formula	case	theory	remark	surface stress along the cell's 7.33 Å edge (positive if tensile) [N/m]	surface stress perpendicular to the cell's 7.33 Å edge (positive if tensile) [N/m]	magnitude of the shear surface stress along the cell's 7.33 Å edge [N/m]
M-phase (P21/c) ZrO2 (111) film with 3 layers of metal ions and vacuum on both sides	O → 2 F substitution, 4 per 49 Å² on each side	r2SCAN+rVV10	not checked against measurements	-0.82	0.36	1.18